cubic zirconium trialuminide [Pm-3m], anti-site disordering, long-range order parameter S = 0.00, with 1 fully ordered and 0 fully disordered by PBEsol (remark: the lattice partly rebuilt itself on relaxing; a cell changed shape, which a film might not allow) => typical distance from Zr to the nearest Zr 3.07 Å, typical distance from Zr to the nearest Al 2.80 Å, typical distance from Al to the nearest Al 2.69 Å